First-principles data

1. layered hexagonal (held flat) AlN with Zn on 16.7% of the cation sites and Zr on 16.7% of the cation sites, clamped to the wurtzite phase's (0001) plane at -1% biaxial strain, one quasi-random Al32Zn8Zr8N48 cell: r2SCAN+rVV10 (remark: not checked against measurements) relative energy (wurtzite film = 0) 376.3 meV per formula unit
2. aqueous H2O2/F⁻ oxidation of the Ge-Si bond in a GeH2(OH)-SiH3 cluster representing SiGe, 3 explicit H2O added, c(etchant) = 1 mol/L, etchant parts already associated, alternative path other than the lowest, multistep oxidation: ωB97M-V/SMD//B3LYP-D4 (remark: this method missed its lab check; rough, as a constrained structure stands in for a saddle; ωB97M-V's barriers for Ge and SiGe are far above those from measured etch rates) Δ‡G at 25 °C (greatest increase from the reactants or any preceding local minimum) 91.0 kJ/mol
3. amorphous In-Zn oxide (In:Zn = 2:1), In atom (bonded to 5 O; to 6 O without the defect; 2.41 Å from the defect) at an O vacancy holding one H (charge +1; as H on metal; the missing O was bonded to 3 In; nearest metals In at 2.0 Å, In at 2.3 Å, In at 2.4 Å, In at 3.1 Å and In at 3.2 Å): r2SCAN meta-GGA (remark: such values missed their lab check, which had only other elements; a learned potential made the glass; the structure isn't a minimum in HSE06) quadrupole coupling constant C_Q of ¹¹⁵In -313 MHz, electric field gradient asymmetry parameter 0.38
4. B-on-C substitutional center near the interface of SiO2 with the polar basal planes of 4H-SiC, 3.8 Å deep in 4H-SiC, interface 1, Si-face (0001) 4H-SiC/SiO2: HISS (remark: one site in one model; the same calculation in HSE06 missed its lab check) position of the +1/0 charge transition level relative to the valence-band maximum of 4H-SiC 0.17 eV, position of the 0/-1 charge transition level relative to the valence-band maximum of 4H-SiC 0.85 eV
5. amorphous indium-gallium oxide (3:1 In:Ga), O atom (neighbours Ga at 1.91 Å (which has 4 O), In at 2.25 Å (5 O), In at 2.26 Å (5 O), In at 2.53 Å (6 O); 3.18 Å from the defect) at an O vacancy (charge +2; the missing O was bonded to 2 In and 2 Ga; nearest metals Ga at 2.3 Å, In at 2.3 Å, Ga at 2.4 Å, In at 2.6 Å and Ga at 3.4 Å): r2SCAN ΔSCF (remark: not checked against measurements; a learned potential made the glass; includes a lasting rearrangement of the glass; without the cell's charged background, about 0.2 eV higher per unit of positive charge) O 1s core-level binding energy shift relative to the O average in the defect-free film 0.79 eV
6. a-Si:H with 10 at.% H (H12Si108 model), reaction Si-Si + CH3OH → Si-OCH3 + H-Si of one molecule with one Si-Si bond, reaction at one typical bond 2.38 Å long, with 4 Si around the attacked silicon and 4 Si around the outgoing one, whose remaining bonds lie 96°, 110° and 131° from the reacting bond: rev-vdW-DF2 on r2SCAN+rVV10 geometries (remark: barely checked against measurements; a learned potential made the glass; other bonds change too; probably about 0.2 eV too low, to judge by coupled cluster on molecules; the highest of 2 saddles) activation energy relative to the molecule's lowest-energy state next to the bond 2.66 eV
7. La2O3 (0001) (hexagonal, hydroxylated, 10.0 OH/nm²), reaction O-H* + O-AlMeCl* → (O)2AlCl* + CH4 (later ligand exchange; following O-H* + AlMe2Cl → O-AlMeCl* + CH4; the grafted Al is bonded to one O and one OH of the surface), 1.20 nm² simulation cell: transition-state theory on ωB97M-V//r2SCAN+rVV10 (remark: r2SCAN+rVV10 missed its lab check on barriers) log10 of the rate constant in s⁻¹ at 100 °C -14.3, log10 of the rate constant in s⁻¹ at 200 °C -8.5, log10 of the rate constant in s⁻¹ at 300 °C -4.8, log10 of the rate constant in s⁻¹ at 400 °C -2.1
8. single platinum atom on the (0001) face of zinc: transition-state theory on RPBE (remark: the same calculation in r2SCAN+rVV10 missed its lab check on barriers; the adatom is metastable, as it's lower once it enters or rearranges the surface; the prefactor is assumed, and may be tenfold off; only a scale, as the barrier is under 3 kT) jump rate per path along the easiest diffusion direction at 400 °C 8e+11 s⁻¹
9. Si dangling bond (backed by three O) with added S near the interface of SiO2 on Si0.75Ge0.25(110) strained to Si, 4.3 angstroms inside the SiO2 (amorphous) from interface 2: TASK (remark: one site in one model; one charge is only metastable; a lower structure may be missing; the same calculation in HSE06 missed its lab check) 0/-1 CTL relative to the Si0.75Ge0.25 VBM -0.13 eV
10. Ru(0001), with a quarter layer of O in hcp hollows (2×2), O atom (bonded to H and P; donating an H bond to O; one of 2 alike) of intact adsorbed BuPO3H2, coverage 0.57 per nm²: r2SCAN ΔSCF on r2SCAN+rVV10 geometries (remark: not checked against measurements) core-level O 1s binding-energy shift (relative to O bonded to H and P in gaseous BuPO3H2, after adding the adsorbate-free surface's work function) -1.53 eV, initial-state part of the O 1s shift (relative to O bonded to H and P in gaseous BuPO3H2, after adding the adsorbate-free surface's work function) 0.55 eV, final-state (screening) part of the O 1s shift (relative to O bonded to H and P in gaseous BuPO3H2, after adding the adsorbate-free surface's work function) -2.08 eV
11. shorted capacitor of wurtzite Al0.67Sc0.33N (0001) on Ti-ended TiN(111) and under W(110), 8 cation planes thick, ordered alloy with zigzag chains of the rarer cation, rock-salt TiN and bcc W strained to fit the film, abrupt single-domain model, polarized away from the top interface: r2SCAN+rVV10 (remark: not checked against measurements) mean out-of-plane polar shift between the cation and anion sublattices in the bulk 0.50 Å
12. non-crystalline CaMgSi2O6, reaction Ca-O + NH3 → Ca-NH2 + H-O of one molecule with one Ca-O bond, site-averaged over 3 representative bonds: rev-vdW-DF2 on r2SCAN+rVV10 geometries (remark: the same calculation in r2SCAN+rVV10 missed its lab check on reaction energies; a learned potential made the glass; the search is unsure in glasses with a metal; many such bonds gave no path; at some sites the attacked bond doesn't fully break; at some sites it includes a lasting rearrangement of the glass) energy change on reaction, starting from the free gas and the gas-free glass (negative when favoured) 1.66 eV
13. corundum (Al2O3), oxygen divacancy, overall spin moment 1 μB when the defect charge is -1, 0 μB when it is -2: HISS (remark: such values missed their lab check) relaxation energy in charge state -1, from the equilibrium geometry of charge state -2 1.21 eV, Huang–Rhys factor on the q = -1 potential energy surface, starting from the q = -2 structure 23, ħΩ (charge -1, -1/-2 configuration coordinate) 42 meV, relaxation energy in charge state -2, from the equilibrium geometry of charge state -1 1.22 eV, Huang–Rhys factor on the q = -2 potential energy surface, starting from the q = -1 structure 22, ħΩ (charge -2, -1/-2 configuration coordinate) 44 meV
14. aqueous [Ti(NH3)(OH)4(H2O)], octahedral, singlet: B3LYP-D4/C-PCM with 12 explicit outer waters (remark: a structure keeps a stray imaginary mode) average bond distance between titanium and ammine nitrogen 2.271 Å, mean Ti–O(hydroxo) distance 1.897 Å, average Ti–OH₂ bond length 2.210 Å, number of solute–outer water hydrogen bonds with the solute as donor 5, number of H-bonds accepted by the solute from the outer waters 5
15. non-crystalline GeO2, reaction Ge-O + CH3OH → Ge-OCH3 + H-O of one molecule with one Ge-O bond, for one 1.77 Å Ge–O bond chosen for its low-energy transition state, attacked Ge coordinated by 4 O, leaving O by 2 Ge, Ge–O–Ge angle 124°: r2SCAN on r2SCAN+rVV10 geometries (remark: the same calculation in r2SCAN+rVV10 missed its lab check on reaction energies; a learned potential made the glass) energy change on reaction, starting from the free gas and the gas-free glass (negative when favoured) -0.33 eV
16. baddeleyite (ZrO2), F-on-O substitution next to an Y-on-Zr substitution, charge -1, spin 1/2, on the O site with 3 Zr at a mean 2.09 Å, about C1 symmetry, nucleus: Zr with 7 O at 2.08 to 2.26 Å, 3.24 Å from the atom with the most spin: PBEsol on HSE06 geometries (remark: hardly checked against measurements for such a metal; much of the isotropic part may be the PAW potential's error; the isotropic part is numerically unsure by about 3 MHz; the orbital term is left out, and may be large; the isotropic part lacks core polarization) ⁹¹Zr isotropic hyperfine coupling constant 22.6 MHz
17. oxygen interstitial (O_i) in low-density amorphous InGaZnO4, density 5.24 g/cc, at a site where it rests at charge 0 as a peroxide ion, with O bonded to Ga at 1.93 Å, Zn at 2.25 Å, In at 2.48 Å, and O bonded to Zn at 2.11 Å, In at 2.15 Å, Zn at 2.38 Å, Fermi level at the conduction band minimum, against ½O2: DD-PBE0 (remark: a learned potential made the glass; not checked against measurements, and a related check on crystals missed; one site in one model; includes a lasting rearrangement of the glass) ΔEf (charge -2) -2.90 eV
18. diamond cubic Si (space group Fd-3m), Bi on Si's site next to interstitial Si, net spin 0 μB at charge +3 and 1 μB at charge +2: HSE06 hybrid DFT (remark: one charge is never the lowest (negative U); the pair isn't bound at some charges) configuration-coordinate difference ΔQ between the q = +3 and q = +2 equilibrium geometries 2.76 amu^½ Å, largest atom displacement on changing charge state, +3/+2 0.44 Å
19. the aqueous cleavage of the Ga-O bond of Ga(OH)2(H2O)-OSn(OH)3 (a cluster model of an oxide of In, Ga, Zn or Sn, such as IGZO or ITO) by oxalic acid, 3 further explicit waters, etchant at 1 mol/L, a path on which the metal first binds the new group: PBE0-D3(BJ)/SMD//B3LYP-D4 (remark: this method missed its lab check; the change with temperature is unreliable; the metal has fewer neighbors than in many solids, so may react far more easily than its film; the metal may hold too few waters; ωB97M-V's barriers on metals are below measured ones; forms with a further bridge, which can be much lower, were left out) log10(k_Eyring/s⁻¹) per bond at 80 °C with 1 mol/L etchant 5.8
20. gaseous ZrHCl3, name: trichlorohydridozirconium: G0W0@ωB97X-D3(BJ)//ωB97X-D3(BJ) (remark: not checked against measurements) binding energy of occupied level 7, counted from the highest, with levels of like energy grouped 38.8 eV
21. amorphous Ta2O5 with 4.7×10¹⁴ OH/cm², reaction O-Ti(NMe2)3* + H2O → O-Ti(NMe2)2(OH)* + HNMe2 (co-reactant's ligand exchange; following O-H* + Ti(NMe2)4 → O-Ti(NMe2)3* + HNMe2; the grafted Ti is bonded to two O and one OH of the surface), 1.27 nm² simulation cell: ωB97M-V//r2SCAN+rVV10 (remark: not checked against measurements; one patch of a glass that a learned potential made) adsorption energy before reaction (negative if bound) -0.77 eV, energy of the separated products relative to the separated reactants, at the best site found -1.30 eV
22. near-interface Si dangling bond with three Si back-bonds at HfSiO4/Si(001), 0.5 Å into the Si from interface 2, the lower (001) face of Si against HfSiO4, total charge 0, reaction: Si• + H2O → Si-OH + H: RPBE (remark: one path at one site in one model; the released atom ends up bonded, not free; an end point may not be fully relaxed; the path dips below its end; not checked against measurements) formation energy of the final state from the neutral dangling bond and gas-phase H2O 0.18 eV
23. ZnTe (zinc telluride) (space group No. 216), Ti-on-Zn substitution, ground-state configuration in each charge state: HSE06 hybrid DFT (remark: not checked against measurements) relaxation volume of the defect with charge +1, electron chemical potential at the VBM 12.5 Å³, relaxation volume in charge state +1 with the Fermi level at the conduction band minimum 30.0 Å³, minimum dE_f/dε over defect orientations for biaxial tensile strain in the (001) plane, q = +1, EF at the VBM -40 meV/%, maximum dE_f/dε over defect orientations for biaxial tensile strain in the (001) plane, q = +1, EF at the VBM -23 meV/%, dE_f/dε for uniaxial stress ∥ [110] (ε > 0 in tension, q = +1, EF = E_VBM, min. over orientations) -20 meV/%, max. dE_f/dε over orientations (uniaxial stress ∥ [110], tensile ε > 0, q = +1, EF = E_VBM) -11 meV/%
24. p(2×1)-O/Mo(110) (0.5 ML, threefold hollow), C atom (in C6H16NSi; bonded to 3 H and C; one of 4 alike) of reacted SiH3(NiPr2) (split into C6H16NSi (on O) and H (on Mo)), coverage = 0.89/nm2: PBEsol ΔSCF on r2SCAN+rVV10 geometries (remark: not checked against measurements; other products may be lower; the hole is probably overscreened in this small cell) C 1s binding energy shift with respect to C bound to 3 H and another C in gaseous SiH3(NiPr2) (adsorbate-free surface's work function added) 0.10 eV